Calculated properties

DFT (r2SCAN) predicts that aluminium antimonide (AlSb) (F-43m, #216) (in tension along [111], other stresses relaxed) has a distance between the Al-Sb neighbours that the load stretches most (at 0% tensile strain) of 2.674 Å, a distance between the Al-Sb neighbours that the load stretches most (at 1% tensile strain) of 2.689 Å, a distance between the Al-Sb neighbours that the load stretches most (at 2.5% tensile strain) of 2.712 Å, a distance between the Al-Sb neighbours that the load stretches most (at 5% tensile strain) of 2.757 Å, a distance between the Al-Sb neighbours that the load stretches most (at 7.5% tensile strain) of 2.808 Å and a distance between the Al-Sb neighbours that the load stretches most (at 10% tensile strain) of 2.867 Å.